r²SCAN run on nickel carbide (Ni3C) [No. 182] finished: resistivity times mean free path along worst axis = 11.1 ×10⁻¹⁶ Ω m²